Calculated properties

Pd4Sc3Y4 (Cmc21)
functional: r2SCAN
bulk modulus: 66 GPa

Sc5Mg2Hf2Ga4B16 (R-3m)
functional: PBEsol
formation energy: -0.71 eV per atom

TiGe2F8 (P21/c)
functional: r2SCAN+rVV10
shear modulus: 18 GPa
Young's modulus: 46 GPa

LiMo2Ga3 (P4132)
functional: r2SCAN
formation energy: -0.07 eV per atom

Nb5Se2S2 (P42/n), (100) surface
functional: r2SCAN
work function: 3.90 eV

Rh2Hf7B11 (P-3m1)
functional: r2SCAN
volume: 11.2 Å³ per atom

Al12Gd12O35 (Pm), neutral vacant Gd site
functional: r2SCAN
change of the net moment by a vacancy: 6 μB

BaZn2(AsO4)2 (R-3), neutral O vacancy
functional: PBEsol
change of the net moment by a vacancy: 0.00 μB